First-principles data

DFT (r2SCAN) run on Si3Ge (P-4m2) with Sb on 4.17% of the Si sites (1.5×10²¹ cm⁻³), ordered alloy, periodic array of neutral dopants, site beside 2 Si and 2 Ge, at the undoped r2SCAN lattice, site symmetry mm2, no spin-orbit coupling (remark: not checked against measurements; another form is close in energy, and other methods may prefer it) finished: energy of the conduction valley at 0.33 of the way from Γ to Z relative to the band edge (undoped host) = 0.189 eV, change on doping in the energy of the conduction valley at 0.33 of the way from Γ to Z relative to the band edge = -0.020 eV
DFT (r2SCAN) run on Si3Ge:Sn (P-4m2, [Sn] = 2.5×10²⁰ cm⁻³, 0.694% of Si sites), ordered alloy, periodic array of neutral dopants, site beside 2 Si and 2 Ge, at the undoped r2SCAN lattice, site symmetry mm2, no spin-orbit coupling (remark: not checked against measurements; another form is close in energy, and other methods may prefer it) finished: energy of the conduction valley at 0.33 of the way from Γ to Z relative to the band edge (undoped host) = 0.189 eV, change on doping in the energy of the conduction valley at 0.33 of the way from Γ to Z relative to the band edge = -0.001 eV
DFT (r2SCAN) run on Si3Ge:Sn (P-4m2, [Sn] = 7.5×10²⁰ cm⁻³, 2.08% of Si sites), ordered alloy, periodic array of neutral dopants, site beside 2 Si and 2 Ge, at the undoped r2SCAN lattice, site symmetry mm2, no spin-orbit coupling (remark: not checked against measurements; another form is close in energy, and other methods may prefer it) finished: energy of the conduction valley at 0.33 of the way from Γ to Z relative to the band edge (undoped host) = 0.189 eV, change on doping in the energy of the conduction valley at 0.33 of the way from Γ to Z relative to the band edge = -0.003 eV
TASK on r2SCAN geometries run on P-4m2 phase of Si3Ge in which nitrogen substitutes for 4.17% of the silicon atoms (1.5×10²¹ dopants per cm³), ordered alloy, periodic array of neutral dopants, site beside 4 Si, at the undoped r2SCAN lattice, site symmetry m, no spin-orbit coupling (remark: not checked against measurements; another form is close in energy, and other methods may prefer it) finished: energy of the conduction valley at 0.33 of the way from Γ to Z relative to the band edge (undoped host) = 0.254 eV, change on doping in the energy of the conduction valley at 0.33 of the way from Γ to Z relative to the band edge = -0.027 eV